Computed values

WC run on monoclinic NbPt10Ta [C2/m, #12] (remark: doubtful: it includes the strain energy of another functional's geometry) finished: excess enthalpy over a mechanical mixture of Cmmm NbPt5 and Cmmm TaPt5 = 0.038 meV atom⁻¹